Simulation summary

crystal	symmetry	functional	ε_1 at 633 nm	imaginary part of the dielectric function at 633 nm
Y₃TiPt₁₂	P4/mmm	DFT (r2SCAN)	13	32
Pd₅Ga	Cmmm	DFT (r2SCAN)	-12	18
CaIr₃Sn₇	R3̄c	DFT (r2SCAN)	9.0	24
Y2MgIr3Ga4	P-4m2	DFT (r2SCAN)	-5.2	16
In15GaSn4	P4/mmm	DFT (r2SCAN)	-42	20
Y2Rh3IrGa4	P-4m2	DFT (r2SCAN)	-3.1	16
TiSe	P-6m2	DFT (r2SCAN)	8.3	16
Hf₃Mo₃As₂P	P6̄2m	DFT (r2SCAN)	19	20